First-principles data

Crystal	Symmetry	Method	Result
MgZn13	Fm-3c	r²SCAN	unscreened free-electron (Drude) plasma energy 4.80 eV; lowest plasmon energy ħω_pl 11.89 eV; −Re(ε)/Im(ε) at a wavelength of 633 nm 0.50; solar absorptance of an opaque sample 25 %; T<sub>lum</sub> (film thickness 10 nm) 7 %; interband ε<sub>2</sub> averaged over 800–2500 nm 66
rubidium ferrate(VI)	Pnma, no. 62	r2SCAN+U	electric field gradient V<sub>zz</sub> at Fe 0.25 ×10²¹ V/m²; asymmetry parameter η of the Fe EFG tensor 0.49